We ran optB86b-vdW on IrWO5 [Amm2] and found that its D(E) averaged from about 0.4 eV below to about 0.4 eV above EF is 0.282 states/eV per atom. We ran WC on F substituting for N in Co3N [P6322] (1 in 6) and found that its D(E) averaged from about 0.4 eV below to about 0.4 eV above EF is 1.242 states/eV per atom, its degree of spin polarisation around EF is -55.64 %, its total spin moment ms of the cell is 19.86 Bohr magnetons and its largest on-site spin moment is 1.538 Bohr magnetons. We ran optB88-vdW on Ir2B3 [P63/mmc] and found that its D(E) averaged from about 0.4 eV below to about 0.4 eV above EF is 0.238 states/eV per atom. We ran SOGGA on Cd substituting for In (site 2 of 2) in ZrPt12In3 [P4/mmm] (on 1 of 6 sublattice sites) and found that its D(E) averaged from about 0.4 eV below to about 0.4 eV above EF is 0.595 states/eV per atom.